Simulation summary

orthorhombic ordered Zr0.75Ti0.25Te (Pmn21, No. 31) by DFT (r2SCAN) → mean net atomic charge of Zr from Bader analysis 1.26 e, mean net atomic charge of Ti from Bader analysis 1.12 e, mean net atomic charge of Te from Bader analysis -1.23 e
trigonal PdCuAl3 (P3m1, No. 156) by DFT (r2SCAN) → mean net atomic charge of Pd from Bader analysis -3.12 e, mean net atomic charge of Cu from Bader analysis -1.75 e, mean net atomic charge of Al from Bader analysis 1.62 e
monoclinic KRu2O8 (C2/m, No. 12) by DFT (r2SCAN) → mean net atomic charge of K from Bader analysis 0.91 e, mean net atomic charge of Ru from Bader analysis 2.35 e, mean net atomic charge of O from Bader analysis -0.70 e
hexagonal ThMgHg (P-62m, No. 189) by DFT (r2SCAN) → mean net atomic charge of Th from Bader analysis 1.39 e, mean net atomic charge of Mg from Bader analysis 1.37 e, mean net atomic charge of Hg from Bader analysis -2.76 e
orthorhombic La4SnTe2S (Imma, No. 74) by r2SCAN+rVV10 → mean net atomic charge of La from Bader analysis 1.53 e, mean net atomic charge of Sn from Bader analysis -1.81 e, mean net atomic charge of Te from Bader analysis -1.39 e, mean net atomic charge of S from Bader analysis -1.55 e
VCoRuZn (F-43m) by DFT (r2SCAN) → mean net atomic charge of V from Bader analysis 1.13 e, mean net atomic charge of Co from Bader analysis -0.37 e, mean net atomic charge of Ru from Bader analysis -0.91 e, mean net atomic charge of Zn from Bader analysis 0.15 e
tetragonal Ti3TaRu4 (I4/mmm, No. 139) by DFT (r2SCAN) → mean net atomic charge of Ti from Bader analysis 1.45 e, mean net atomic charge of Ta from Bader analysis 1.18 e, mean net atomic charge of Ru from Bader analysis -1.39 e
La3Ir2Cu2Ge4 (Immm) by DFT (r2SCAN) → mean net atomic charge of La from Bader analysis 1.53 e, mean net atomic charge of Ir from Bader analysis -0.91 e, mean net atomic charge of Cu from Bader analysis -0.49 e, mean net atomic charge of Ge from Bader analysis -0.45 e
triclinic C16H14Cl2N2O2 (P-1, No. 2) by r2SCAN+rVV10 → mean net atomic charge of C from Bader analysis 0.16 e, mean net atomic charge of H from Bader analysis 0.15 e, mean net atomic charge of O from Bader analysis -1.22 e, mean net atomic charge of N from Bader analysis -0.86 e, mean net atomic charge of Cl from Bader analysis -0.27 e
monoclinic HgScI3 (C2/m, No. 12) by r2SCAN+rVV10 → mean net atomic charge of Hg from Bader analysis 0.00 e, mean net atomic charge of Sc from Bader analysis 1.79 e, mean net atomic charge of I from Bader analysis -0.60 e
tetragonal Sc2VInC (P4/mmm, No. 123) by DFT (r2SCAN) → mean net atomic charge of Sc from Bader analysis 1.55 e, mean net atomic charge of V from Bader analysis 0.80 e, mean net atomic charge of In from Bader analysis -1.66 e, mean net atomic charge of C from Bader analysis -2.24 e
monoclinic C18H11F (P21, No. 4) by r2SCAN+rVV10 → mean net atomic charge of C from Bader analysis 0.00 e, mean net atomic charge of H from Bader analysis 0.07 e, mean net atomic charge of F from Bader analysis -0.69 e